{"formula": "alpha′-FeCo", "case": "(110)-oriented surface", "xc": "r²SCAN", "ΔE_O* (r2SCAN) [eV]": -0.87, "ΔE_N* (r2SCAN) [eV]": -0.63, "E_ads(N) − E_ads(O) (r2SCAN) [eV]": 0.239}
{"formula": "NiB", "sg": "Cmcm", "case": "(111) surface", "xc": "r²SCAN", "ΔE_O* (r2SCAN) [eV]": -0.53, "ΔE_C* (r2SCAN) [eV]": 3.09, "E_ads(C) − E_ads(O) (r2SCAN) [eV]": 3.62}
{"formula": "CaPtCd", "sg": "Pnma", "case": "(210)-oriented surface", "xc": "r²SCAN", "ΔE_O* (r2SCAN) [eV]": -0.29, "ΔE_ads(OH) at the r²SCAN level [eV]": -1.17, "r2SCAN adsorption energy of O relative to that of OH [eV]": 0.88}
{"formula": "Hf₃GeN", "sg": "Cmcm", "case": "(010)-oriented surface, slab: large", "xc": "r²SCAN", "ΔE_O* (r2SCAN) [eV]": -3.379}
{"formula": "NaPrTe₂", "sg": "R3̄m", "case": "(101̄4)-oriented surface", "xc": "r²SCAN", "ΔE_O* (r2SCAN) [eV]": 0.75, "ΔE_ads(OOH) at the r²SCAN level [eV]": 3.79, "r2SCAN adsorption energy of O relative to that of OOH [eV]": -3.04}
{"formula": "GdNiGe", "sg": "Pnma", "case": "(101)-oriented surface", "xc": "r²SCAN", "ΔE_O* (r2SCAN) [eV]": -1.941}
{"formula": "MnAu₈", "sg": "I4/mmm", "case": "(301)-oriented surface, slab: large", "xc": "r²SCAN", "ΔE_O* (r2SCAN) [eV]": 1.12}
{"formula": "Zr2S3", "sg": "C2/m", "case": "(10-1) surface", "xc": "r²SCAN", "ΔE_O* (r2SCAN) [eV]": -0.51, "ΔE_ads(OH) at the r²SCAN level [eV]": -1.03, "r2SCAN adsorption energy of O relative to that of OH [eV]": 0.52}
{"formula": "ScPtSi₂", "sg": "Pnma", "case": "(100)-oriented surface, slab: large", "xc": "r²SCAN", "ΔE_O* (r2SCAN) [eV]": -2.09}
{"formula": "Fe₃Pt₂", "sg": "I4/mmm", "case": "(105)-oriented surface", "xc": "r²SCAN", "ΔE_O* (r2SCAN) [eV]": -1.13, "ΔE_N* (r2SCAN) [eV]": -0.53, "E_ads(N) − E_ads(O) (r2SCAN) [eV]": 0.602}
{"formula": "CoNiSi", "sg": "Pnma", "case": "(210) surface", "xc": "r²SCAN", "ΔE_O* (r2SCAN) [eV]": -0.494}
{"formula": "Y₃Ni₂In₃", "sg": "P6̄2m", "case": "(101̄0)-oriented surface, slab: large", "xc": "r²SCAN", "ΔE_O* (r2SCAN) [eV]": -2.19}
{"formula": "antiperovskite Fe₃PtN", "case": "(111)-oriented surface, slab: large", "xc": "r²SCAN", "ΔE_O* (r2SCAN) [eV]": -1.435}
{"formula": "Ta2AlC MAX phase", "sg": "P63/mmc", "case": "(0001) surface", "xc": "r²SCAN", "ΔE_O* (r2SCAN) [eV]": -2.74}
{"formula": "PrMoN₂", "sg": "Pnma", "case": "(103)-oriented surface", "xc": "r²SCAN", "ΔE_O* (r2SCAN) [eV]": -2.26, "ΔE_N* (r2SCAN) [eV]": -1.72, "E_ads(N) − E_ads(O) (r2SCAN) [eV]": 0.541}
{"formula": "Fe₁₃Pt₃", "sg": "Amm2", "case": "(001)-oriented surface", "xc": "r²SCAN", "ΔE_O* (r2SCAN) [eV]": -1.261}